Computed values

According to PBEsol+U, PbHgDy (F-43m) has an electronic DOS in a window of about ±0.2 eV centered on the Fermi energy of 2.859 states/eV per atom, a ⟨vF⟩ of 1.048 10⁵ m/s, a spin polarization near the Fermi level of -82.70 % and a maximum spin magnetic moment on a single atom of 4.538 μ_B.